Calculated properties

[r²SCAN] CuInSnTe3Se (space group P1): calculated bandgap energy = 0.5 eV
[r2SCAN+D3(BJ)] HfS₄Se₂Sn₂ (space group Cm), under biaxial strain of +2.4% in the (001) plane, other dimensions fixed: calculated bandgap energy = 0.7 eV